DFT results

## MnFe7N2 (space group I4/mmm)
MACE-MPA-0 (machine-learned potential) results
bulk elastic modulus: 207 GPa

## HfV<sub>3</sub>Ga<sub>2</sub>N<sub>2</sub> (space group P3m1)
GGA-PBEsol results
bulk elastic modulus: 184 GPa

## Ga<sub>2</sub>Al<sub>2</sub>P<sub>3</sub>N (space group R3m)
PET-OMat-S (machine-learned potential) results
bulk elastic modulus: 88 GPa

## Ba<sub>3</sub>La<sub>2</sub>Y<sub>2</sub>O<sub>9</sub> (space group R3)
GGA-PBEsol results
bulk elastic modulus: 101 GPa

## MgPt<sub>2</sub>In (space group I4/mmm)
PET-OMat-S (machine-learned potential) results
bulk elastic modulus: 135 GPa

## Ti<sub>2</sub>NP (space group P6<sub>3</sub>/mmc)
GGA-PBEsol results
bulk elastic modulus: 213 GPa

## BaSnSb<sub>2</sub>O<sub>8</sub> (space group P-3m1)
GGA-PBEsol results
bulk elastic modulus: 60 GPa

## YScInN<sub>3</sub> (space group Imm2)
GGA-PBEsol results
bulk elastic modulus: 182 GPa

## Sr<sub>2</sub>Ni<sub>2</sub>Ru<sub>2</sub>Si<sub>3</sub>Ge (space group C2)
PET-OMat-S (machine-learned potential) results
bulk elastic modulus: 78 GPa

## B<sub>2</sub>NP (space group P-4m2)
PET-OMat-S (machine-learned potential) results
bulk elastic modulus: 220 GPa

## CaPdGa<sub>2</sub>Ge (space group I4mm)
HSE03 results
bulk elastic modulus: 79 GPa

## TlAgTe (space group P-6m2)
PET-MAD-S 1.6 (machine-learned potential) results
bulk elastic modulus: 29 GPa

## CuScGeS4 (space group I-4)
PET-OMat-S (machine-learned potential) results
bulk elastic modulus: 38 GPa

## K<sub>3</sub>Na<sub>3</sub>H<sub>4</sub>F<sub>2</sub> (space group Cm)
SevenNet-0 (machine-learned potential) results
bulk elastic modulus: 17 GPa

## Be<sub>2</sub>Zn<sub>3</sub>CdSe<sub>2</sub>S<sub>2</sub>Te<sub>2</sub> (space group P1)
HSE06 hybrid DFT results
bulk elastic modulus: 61 GPa

## Mo<sub>4</sub>Ni<sub>3</sub> (space group P6/mmm)
PET-OMat-S (machine-learned potential) results
bulk elastic modulus: 238 GPa